Simulation summary

Formula & System & Functional & Remark & C_Q(⁶⁷Zn) [MHz] \\
\hline
amorphous oxide of In and Zn in the atomic ratio 1:3 & Zn atom (bonded to 4 O; 3.60 Å from the defect) at interstitial H (charge -1; as H on metal; nearest metals Zn at 1.6 Å, Zn at 1.7 Å, Zn at 2.7 Å, In at 2.9 Å and Zn at 3.2 Å) & LAK on r2SCAN geometries & such values missed their lab check; a learned potential made the glass; usually not the lowest form at this charge; includes a lasting rearrangement of the glass & -22.0 \\